{"formula": "Ag2Pt3Cu3", "sg": "R-3m", "xc": "EAM (force field)", "elastic constant C44 [GPa]": 47.46, "highest zone-centre vibration of the computed cell [cm⁻¹]": 229.8, "energy of mixing from Pt5Cu3 and Ag5Cu3 in the R-3m structure [meV/atom]": 154.6, "Poisson's ratio (Hill average)": 0.358, "longitudinal speed of sound in a polycrystal [km/s]": 4.104, "transverse speed of sound in a polycrystal [km/s]": 1.928}
{"formula": "Cs2TiBr5I", "sg": "I4mm", "xc": "PET-MAD-S 1.6 (machine-learned potential)", "elastic constant C44 [GPa]": 7.76, "Poisson's ratio (Hill average)": 0.308, "longitudinal speed of sound in a polycrystal [km/s]": 2.049, "transverse speed of sound in a polycrystal [km/s]": 1.079, "elastic Debye temperature [K]": 108.4}
{"formula": "Pt4NiCu4", "sg": "I4/mmm", "xc": "EAM (force field)", "elastic constant C44 [GPa]": 76.37, "Poisson's ratio (Hill average)": 0.380, "longitudinal speed of sound in a polycrystal [km/s]": 3.943, "transverse speed of sound in a polycrystal [km/s]": 1.736, "elastic Debye temperature [K]": 251.1}
{"formula": "MnS2O6F2", "sg": "P-3", "xc": "rVV10", "elastic constant C44 [GPa]": 14.35, "largest spin moment on one atom [μB]": 4.362, "Poisson's ratio (Hill average)": 0.240}
{"formula": "FeAu4", "sg": "I4/mmm", "xc": "EAM (force field)", "elastic constant C44 [GPa]": 51.53, "Poisson's ratio (Hill average)": 0.400, "longitudinal speed of sound in a polycrystal [km/s]": 3.457, "transverse speed of sound in a polycrystal [km/s]": 1.414, "elastic Debye temperature [K]": 190.1}
{"formula": "Mn6CN2", "sg": "P-31m", "xc": "MACE-MPA-0 (machine-learned potential)", "elastic constant C44 [GPa]": 97.66, "Poisson's ratio (Hill average)": 0.150, "longitudinal speed of sound in a polycrystal [km/s]": 5.468, "transverse speed of sound in a polycrystal [km/s]": 3.510, "elastic Debye temperature [K]": 540.5}
{"formula": "AgIn4", "sg": "I4/m", "xc": "PET-OMAD-S (machine-learned potential)", "elastic constant C44 [GPa]": 1.76, "Poisson's ratio (Hill average)": 0.451}
{"formula": "RbAmO2F2", "sg": "R-3m", "xc": "DFT (PBEsol)", "elastic constant C44 [GPa]": 27.72, "largest spin moment on one atom [μB]": 3.393, "Poisson's ratio (Hill average)": 0.293, "longitudinal speed of sound in a polycrystal [km/s]": 3.628, "transverse speed of sound in a polycrystal [km/s]": 1.962, "elastic Debye temperature [K]": 253.4}
{"formula": "Ca3RhGa3Ge2", "sg": "P-62m", "xc": "PET-OMAD-S (machine-learned potential)", "elastic constant C44 [GPa]": 60.64, "Poisson's ratio (Hill average)": 0.229, "longitudinal speed of sound in a polycrystal [km/s]": 4.853, "transverse speed of sound in a polycrystal [km/s]": 2.876, "elastic Debye temperature [K]": 352.2}
{"formula": "Co2NiCu", "sg": "P3m1", "xc": "SevenNet-0 (machine-learned potential)", "elastic constant C44 [GPa]": 37.26, "Poisson's ratio (Hill average)": 0.332, "longitudinal speed of sound in a polycrystal [km/s]": 5.034, "transverse speed of sound in a polycrystal [km/s]": 2.523, "elastic Debye temperature [K]": 376.2}
{"formula": "Zr6IrBi2", "sg": "P-62m", "xc": "PET-OMat-S (machine-learned potential)", "elastic constant C44 [GPa]": 57.97, "highest zone-centre vibration of the computed cell [cm⁻¹]": 213.1, "Poisson's ratio (Hill average)": 0.315, "longitudinal speed of sound in a polycrystal [km/s]": 4.177, "transverse speed of sound in a polycrystal [km/s]": 2.171, "elastic Debye temperature [K]": 254.8}
{"formula": "NbCoTe2", "sg": "P3m1", "xc": "PET-OMat-S+D3(BJ) (machine-learned potential)", "elastic constant C44 [GPa]": 16.00, "Poisson's ratio (Hill average)": 0.304}
{"formula": "MnRh3Ga2", "sg": "P-3m1", "xc": "SevenNet-0 (machine-learned potential)", "elastic constant C44 [GPa]": 30.07, "Poisson's ratio (Hill average)": 0.428, "longitudinal speed of sound in a polycrystal [km/s]": 4.652, "transverse speed of sound in a polycrystal [km/s]": 1.650, "elastic Debye temperature [K]": 231.0}
{"formula": "Ti3RhPt2", "sg": "P4/mmm", "xc": "PET-OMAD-S (machine-learned potential)", "elastic constant C44 [GPa]": 73.79, "Poisson's ratio (Hill average)": 0.347, "longitudinal speed of sound in a polycrystal [km/s]": 4.822, "transverse speed of sound in a polycrystal [km/s]": 2.331, "elastic Debye temperature [K]": 317.7}
{"formula": "Nb3Ru4Al", "sg": "P4/mmm", "xc": "PET-MAD-S 1.6 (machine-learned potential)", "elastic constant C44 [GPa]": 67.64, "Poisson's ratio (Hill average)": 0.329, "longitudinal speed of sound in a polycrystal [km/s]": 5.447, "transverse speed of sound in a polycrystal [km/s]": 2.752, "elastic Debye temperature [K]": 369.9}
{"formula": "Y5Sc3As2P6", "sg": "R-3m", "xc": "DFT (r2SCAN)", "elastic constant C44 [GPa]": 73.69, "energy of mixing from Y5Sc3As8 and Y5Sc3P8 in the R-3m structure [meV/atom]": 2.536, "Poisson's ratio (Hill average)": 0.219, "longitudinal speed of sound in a polycrystal [km/s]": 6.334, "transverse speed of sound in a polycrystal [km/s]": 3.801, "elastic Debye temperature [K]": 447.8}
{"formula": "α-Ta2C", "sg": "P-3m1", "xc": "MACE-MPA-0 (machine-learned potential)", "elastic constant C44 [GPa]": 105.1, "Poisson's ratio (Hill average)": 0.308, "longitudinal speed of sound in a polycrystal [km/s]": 5.597, "transverse speed of sound in a polycrystal [km/s]": 2.948, "elastic Debye temperature [K]": 408.9}
{"formula": "Ti3Pt2NiSi3", "sg": "P3m1", "xc": "PET-OMat-S (machine-learned potential)", "elastic constant C44 [GPa]": 72.04, "Poisson's ratio (Hill average)": 0.292, "longitudinal speed of sound in a polycrystal [km/s]": 5.811, "transverse speed of sound in a polycrystal [km/s]": 3.148, "elastic Debye temperature [K]": 412.9}
{"formula": "LaTa2Fe3", "sg": "P4/mmm", "xc": "PET-OMat-S (machine-learned potential)", "elastic constant C44 [GPa]": 14.11, "Poisson's ratio (Hill average)": 0.374, "longitudinal speed of sound in a polycrystal [km/s]": 4.189, "transverse speed of sound in a polycrystal [km/s]": 1.879, "elastic Debye temperature [K]": 249.3}
{"formula": "Sc4PdAg3", "sg": "P4/mmm", "xc": "PET-OMat-S (machine-learned potential)", "elastic constant C44 [GPa]": 42.29, "Poisson's ratio (Hill average)": 0.360, "longitudinal speed of sound in a polycrystal [km/s]": 4.297, "transverse speed of sound in a polycrystal [km/s]": 2.007, "elastic Debye temperature [K]": 248.7}
{"formula": "Au4In5Sn3", "sg": "I-42m", "xc": "PET-OMAD-S (machine-learned potential)", "elastic constant C44 [GPa]": 8.67, "Poisson's ratio (Hill average)": 0.432}
{"formula": "Al2BP2As", "sg": "I-4m2", "xc": "PET-MAD-S 1.6+D3(BJ) (machine-learned potential)", "elastic constant C44 [GPa]": 72.66, "Poisson's ratio (Hill average)": 0.242, "Vickers hardness (empirical estimate) [GPa]": 9.104, "longitudinal speed of sound in a polycrystal [km/s]": 7.530, "transverse speed of sound in a polycrystal [km/s]": 4.391, "elastic Debye temperature [K]": 554.9}
{"formula": "Sc5NiAg4", "sg": "P4/mmm", "xc": "PET-OMat-S (machine-learned potential)", "elastic constant C44 [GPa]": 42.64, "Poisson's ratio (Hill average)": 0.343, "longitudinal speed of sound in a polycrystal [km/s]": 4.479, "transverse speed of sound in a polycrystal [km/s]": 2.192, "elastic Debye temperature [K]": 272.9}
{"formula": "Ga4AlAsSb4", "sg": "R3m", "xc": "PET-MAD-S 1.6 (machine-learned potential)", "elastic constant C44 [GPa]": 27.60, "Poisson's ratio (Hill average)": 0.252, "Vickers hardness (empirical estimate) [GPa]": 4.683}
{"formula": "TiCoNiCu", "sg": "P4mm", "xc": "PET-OMat-S (machine-learned potential)", "elastic constant C44 [GPa]": 81.24, "Poisson's ratio (Hill average)": 0.359}
{"formula": "Co5Ag2Cu", "sg": "P3m1", "xc": "MACE-MPA-0 (machine-learned potential)", "elastic constant C44 [GPa]": 36.36, "Poisson's ratio (Hill average)": 0.332}
{"formula": "TiPd4", "sg": "I4/m", "xc": "EAM (force field)", "elastic constant C44 [GPa]": 55.27, "Poisson's ratio (Hill average)": 0.391, "longitudinal speed of sound in a polycrystal [km/s]": 4.426, "transverse speed of sound in a polycrystal [km/s]": 1.875, "elastic Debye temperature [K]": 253.0}
{"formula": "Al8As3PSb4", "sg": "R-3m", "xc": "PET-MAD-S 1.6 (machine-learned potential)", "elastic constant C44 [GPa]": 45.44, "highest zone-centre vibration of the computed cell [cm⁻¹]": 301.9, "energy of mixing from Al2AsSb and Al2PSb in the R-3m structure [meV/atom]": 3.897, "Poisson's ratio (Hill average)": 0.300, "longitudinal speed of sound in a polycrystal [km/s]": 5.017, "transverse speed of sound in a polycrystal [km/s]": 2.682}
{"formula": "VCr2Mn", "sg": "F-43m", "xc": "DFT (PBEsol)", "elastic constant C44 [GPa]": 96.12, "largest spin moment on one atom [μB]": 0.000, "Poisson's ratio (Hill average)": 0.295, "longitudinal speed of sound in a polycrystal [km/s]": 7.527, "transverse speed of sound in a polycrystal [km/s]": 4.056, "elastic Debye temperature [K]": 601.1}
{"formula": "BaPd2Ge", "sg": "P63/mmc", "xc": "PET-OMat-S (machine-learned potential)", "elastic constant C44 [GPa]": 9.26, "Poisson's ratio (Hill average)": 0.367, "longitudinal speed of sound in a polycrystal [km/s]": 3.251, "transverse speed of sound in a polycrystal [km/s]": 1.489, "elastic Debye temperature [K]": 172.7}
{"formula": "Ce2InGe2", "sg": "P4/mbm", "xc": "MACE-MPA-0 (machine-learned potential)", "elastic constant C44 [GPa]": 52.96, "Poisson's ratio (Hill average)": 0.289, "longitudinal speed of sound in a polycrystal [km/s]": 3.688, "transverse speed of sound in a polycrystal [km/s]": 2.008, "elastic Debye temperature [K]": 229.5}
{"formula": "PbZnTe2", "sg": "R3m", "xc": "MACE-MPA-0+D3(BJ) (machine-learned potential)", "elastic constant C44 [GPa]": 5.96, "Poisson's ratio (Hill average)": 0.335}